Computed values

RPBE-D3//r²SCAN+rVV10 predicts that WF6 adsorbate on a clean InAs(110) substrate (non-dissociative adsorption, θ = 0.64 nm⁻²) (remark: the same calculation in r2SCAN+rVV10 missed its lab check) has an E_slab+ads − E_slab − E_ads,free of -0.32 eV.
rev-vdW-DF2//r²SCAN+rVV10 predicts that SiH2I2 adsorbed on hydroxylated β-Ga2O3(010) with 5.8 terminal OH and 5.8 bridging OH per nm² (non-dissociative adsorption, θ = 0.73 nm⁻²) (remark: not checked against measurements; at best metastable, as a reacted form is lower in r2SCAN+rVV10) has an E_slab+ads − E_slab − E_ads,free of -0.56 eV.
r²SCAN+rVV10 gives W(CO)6 on 1 ML Cl-capped Si(111) (one Cl atop each top Si) (non-dissociative adsorption, θ = 0.87 nm⁻²) (remark: not checked against measurements) an E_slab+ads − E_slab − E_ads,free of -0.33 eV.
r²SCAN+rVV10//rev-vdW-DF2 gives Al(C2H5)3 adsorbed on Al-terminated γ-TiAl(110) precovered with 6.6 C2H5 per nm² (supercell area of 1.37 nm²) (remark: the same calculation in rev-vdW-DF2 missed its lab check on clean surfaces; the surface itself rearranges; an adsorbed state may be short-lived; may include a further rebuilding of the surface; the slab's lower magnetic state isn't used) a chemisorption or physisorption energy (negative if bound) of -0.69 eV.
optB88-vdW//rev-vdW-DF2 gives CH3CH2OH adsorbed on Ru(0001) precovered with 1.3 hfac per nm² (1.59 nm² cell, hfac: hexafluoroacetylacetonate) (remark: the same calculation in rev-vdW-DF2 missed its lab check on clean surfaces) a chemisorption or physisorption energy (negative if bound) of -1.46 eV.
ωB97M-V//r²SCAN+rVV10 predicts that AlN(10-10) with one NH2 on each top Al and one H on each top N, with adsorbed CO (non-dissociative adsorption, θ = 1.08 nm⁻²) (remark: not checked against measurements) has an E_slab+ads − E_slab − E_ads,free of -0.16 eV.
r²SCAN+rVV10 predicts that CoCp2 adsorbed on fluorinated bixbyite Y2O3(111), with 3.1 bridging F per nm² (non-dissociative adsorption, θ = 0.52 nm⁻²) (remark: not checked against measurements) has an E_slab+ads − E_slab − E_ads,free of -1.26 eV.
r²SCAN+rVV10//rev-vdW-DF2 gives NO adsorbed on Mo(110) already carrying 1.8 CH2CHCHCH2 adsorbates per square nanometre (supercell area of 1.12 nm²) (remark: the same calculation in rev-vdW-DF2 missed its lab check on clean surfaces; the layer rearranges into a lower form than its reference) a chemisorption or physisorption energy (negative if bound) of -4.09 eV and a weakening of adsorption relative to the clean surface (positive if weaker) of -0.13 eV.